1. Ge6SSeTe4 (P3m1): rVV10 lowest zone-centre optic mode frequency (negative when imaginary) 28.16 1/cm
2. Ba2InAsO6 (Fm-3m): DFT-LDA lowest zone-centre optic mode frequency (negative when imaginary) 109.2 1/cm
3. YInOSe2 (P4/nmm): DFT-LDA lowest zone-centre optic mode frequency (negative when imaginary) 26.45 1/cm
4. CuBiW2O8 (P1): PET-MAD-S 1.6+D3(BJ) (machine-learned potential) lowest zone-centre optic mode frequency (negative when imaginary) 45.43 1/cm
5. β-copper(I) aluminate: DFT (PBEsol) lowest zone-centre optic mode frequency (negative when imaginary) 67.06 1/cm
6. Tl3TeBr (C2/m), -1.5% isotropic strain within the (100) plane: DFT (r2SCAN) lowest zone-centre optic mode frequency (negative when imaginary) 15.22 1/cm
7. Ca4Bi2O (I4/mmm), +4.5% shear strain between [100] and [001]: r2SCAN+D3(BJ)-ATM lowest zone-centre optic mode frequency (negative when imaginary) 62.74 1/cm, direction-averaged optical dielectric constant 8.751, orientationally averaged refractive index in the long-wavelength limit 2.958
8. ordered GaTe0.5S0.5 (R3m): DFT (r2SCAN) lowest zone-centre optic mode frequency (negative when imaginary) 69.61 1/cm
9. ScRh2NiB (P4/mmm), +3% biaxial strain parallel to (110), zero out-of-plane strain: hybrid DFT (HSE06) lowest zone-centre optic mode frequency (negative when imaginary) 115.4 1/cm
10. MgLa2SnO6 (R-3): optPBE-vdW lowest zone-centre optic mode frequency (negative when imaginary) -29.43 1/cm
11. MgZnTe2 (P-4m2), +1.5% biaxial strain in the (100) plane: DFT (PBEsol) lowest zone-centre optic mode frequency (negative when imaginary) 51.59 1/cm
12. ScNbCo4 (F-43m), -1% biaxial strain in the (110) plane: hybrid DFT (HSE06) lowest zone-centre optic mode frequency (negative when imaginary) 43.36 1/cm
13. TiNbGeC (P-6m2): PET-OMat-S (machine-learned potential) lowest zone-centre optic mode frequency (negative when imaginary) 96.19 1/cm
14. Li2TiN2 (P-3m1), +1.2% uniaxial strain parallel to [1-100]: DFT (PBEsol) lowest zone-centre optic mode frequency (negative when imaginary) 111.1 1/cm, direction-averaged optical dielectric constant 10.29, orientationally averaged refractive index in the long-wavelength limit 3.208
15. orthorhombic tricopper germanide, +3% isotropic strain within the (010) plane: DFT (r2SCAN) lowest zone-centre optic mode frequency (negative when imaginary) 88.59 1/cm
16. RbRhTe2 (R-3m), with the lattice vectors of KRhTe2: hybrid DFT (HSE06) lowest zone-centre optic mode frequency (negative when imaginary) 70.89 1/cm
17. yttrium dialuminide (YAl2) (P6/mmm), +2% isotropic strain within the (0001) plane: DFT (PBEsol) lowest zone-centre optic mode frequency (negative when imaginary) 157.0 1/cm
18. In2TlAl2Sb5 (Imm2): DFT (r2SCAN) lowest zone-centre optic mode frequency (negative when imaginary) 25.89 1/cm
19. LaCo2B2 (I4/mmm), -3% isotropic strain within the (001) plane: BEEF-vdW lowest zone-centre optic mode frequency (negative when imaginary) 123.9 1/cm
20. BaSrCaTeO6 (Cm): DFT (r2SCAN) lowest zone-centre optic mode frequency (negative when imaginary) 39.56 1/cm, direction-averaged optical dielectric constant 3.568, orientationally averaged refractive index in the long-wavelength limit 1.889
21. In4GaP5 (I-4), -1.5% uniaxial strain along [100]: DFT (PBEsol) lowest zone-centre optic mode frequency (negative when imaginary) 75.87 1/cm
22. Cs2RbMg3H9 (R-3m), -2% uniaxial strain parallel to [11-20]: SevenNet-0 (machine-learned potential) lowest zone-centre optic mode frequency (negative when imaginary) 51.76 1/cm
23. MgZn5CdTe7 (Cm): MACE-MPA-0 (machine-learned potential) lowest zone-centre optic mode frequency (negative when imaginary) 27.16 1/cm
24. Mg2Hg2Se3Te (P3m1), +1% biaxial strain in the (0001) plane: DFT (PBEsol) lowest zone-centre optic mode frequency (negative when imaginary) 20.07 1/cm
25. Ga2SbBi (I-42d): SevenNet-l3i5 (machine-learned potential) lowest zone-centre optic mode frequency (negative when imaginary) 44.90 1/cm
26. Hg4SSe2Te (C2/m), with the lattice vectors of Sn4SSe2Te: DFT (PBEsol) lowest zone-centre optic mode frequency (negative when imaginary) -97.60 1/cm
27. Ga6N2P3As (P3m1): MACE-MPA-0 (machine-learned potential) lowest zone-centre optic mode frequency (negative when imaginary) 40.43 1/cm
28. MoAuZn (P4mm): PET-OMAD-S (machine-learned potential) lowest zone-centre optic mode frequency (negative when imaginary) 59.72 1/cm
29. SbInS3 (P21/m): DFT (PBEsol) lowest zone-centre optic mode frequency (negative when imaginary) 54.77 1/cm, direction-averaged optical dielectric constant 11.81, orientationally averaged refractive index in the long-wavelength limit 3.436
30. Cd2Ag3 (Immm), -3% uniaxial strain parallel to [001]: PET-OMat-S (machine-learned potential) lowest zone-centre optic mode frequency (negative when imaginary) 40.98 1/cm
31. Ti2Zr2N3 (C2/m): DFT (PBEsol) lowest zone-centre optic mode frequency (negative when imaginary) 181.6 1/cm, electron-phonon mass enhancement parameter λ 0.311, electronic mean free path ℓ at 300 K 7.974 nm
32. Ba2AuN (R3m): DFT (PBEsol) lowest zone-centre optic mode frequency (negative when imaginary) 54.66 1/cm